Computed values

When K3AgBr4 (#160) is calculated with HSE06 hybrid DFT, the calculated band gap is 4.09 eV.